Calculated properties

Task: estimate the r2SCAN+rVV10 result for rhombohedral PrInTe2 (space group R-3m).
Answer: formation energy from the elements -1.2 eV atom⁻¹